First-principles data

Task: estimate the HSE06 on r2SCAN geometries result for a Zn atom (bonded to 4 O; 3.04 Å from the defect) at an O vacancy holding one H (charge -1; as H on metal; the missing O was bonded to 2 In and 1 Ga; nearest metals Ga at 2.0 Å, In at 2.6 Å, In at 2.9 Å, Ga at 2.9 Å and Zn at 3.3 Å) in low-density a-InGaZnO₄ model with ρ = 5.53 g·cm⁻³ (remark: such values missed their lab check; a learned potential made the glass; metals trap two of the electrons, and in HSE06 such forms are almost never as stable as charge +1).
Answer: quadrupole coupling C_Q of ⁶⁷Zn 21.8 MHz